r²SCAN gives a thin film exposing the (110) face of WCr3 (approximately 8 Å thick, with Mo on the outermost Cr sites) an average DOS within approximately ±0.2 eV of the Fermi level of 0.898 states/eV per atom.
GGA-PBEsol gives the (110) face of Mg3La4Y in No. 123 (8.2 Å slab) an average DOS within approximately ±0.2 eV of the Fermi level of 1.399 states/eV per atom.
LDA gives the (100) face of YPdBC in No. 129 (11.1 Å slab) an average DOS within approximately ±0.2 eV of the Fermi level of 0.241 states/eV per atom.
mBEEF predicts that the (100) face of Hf2PdGe2 in No. 127 (13.1 Å slab) has an average DOS within approximately ±0.2 eV of the Fermi level of 0.510 states/eV per atom.
GGA-PBEsol predicts that the (010) surface of CaMg5Ag2 in Immm (8.7 Å film) (remark: doubtful) has an average DOS within approximately ±0.2 eV of the Fermi level of 0.599 states/eV per atom.
r²SCAN gives the (10-10) face of ScPd6Sn2 in No. 189 (19.4 Å slab) an average DOS within approximately ±0.2 eV of the Fermi level of 0.310 states/eV per atom.
r²SCAN+D3(BJ) gives Ba2Au2Sn in No. 71 an average DOS within approximately ±0.2 eV of the Fermi level of 0.279 states/eV per atom.
r²SCAN+SOC predicts that the (100) face of RhPt8Al2 in No. 12 (13.3 Å slab) has an average DOS within approximately ±0.2 eV of the Fermi level of 0.948 states/eV per atom.
r²SCAN+D3(BJ)-ATM+SOC gives the (100) face of Ti4TaN4 in No. 87 (10.0 Å slab) an average DOS within approximately ±0.2 eV of the Fermi level of 0.491 states/eV per atom.
SCAN+rVV10 predicts that the (100) face of LaIrGa3 in No. 107 (6.4 Å slab) (remark: doubtful) has an average DOS within approximately ±0.2 eV of the Fermi level of 0.653 states/eV per atom.
r²SCAN gives the (001) face of MnNiGe in No. 62 (10.5 Å slab) an average DOS within approximately ±0.2 eV of the Fermi level of 0.621 states/eV per atom, a degree of spin polarisation around E_F of -27.05 % and a largest atomic spin magnetic moment of 4.073 μ_B.
LDA predicts that the (100) face of Ti2NbGe2 in No. 127 (6.8 Å slab) has an average DOS within approximately ±0.2 eV of the Fermi level of 1.105 states/eV per atom.
r²SCAN+SOC predicts that the (110) face of CaMgAu2 in No. 123 (12.1 Å slab) (remark: doubtful) has an average DOS within approximately ±0.2 eV of the Fermi level of 0.520 states/eV per atom.
r²SCAN+SOC predicts that the (110) surface of Hf3TiPd2 in P4mm (4.6 Å film) has an average DOS within approximately ±0.2 eV of the Fermi level of 1.049 states/eV per atom.
BEEF-vdW predicts that the (001) face of CoNi2 in No. 141 (5.2 Å slab) has an average DOS within approximately ±0.2 eV of the Fermi level of 1.471 states/eV per atom and a largest atomic spin magnetic moment of 1.951 μ_B.
GGA-PBEsol predicts that the (100) face of LaAu2Zn2 in No. 139 (6.1 Å slab) has an average DOS within approximately ±0.2 eV of the Fermi level of 0.620 states/eV per atom.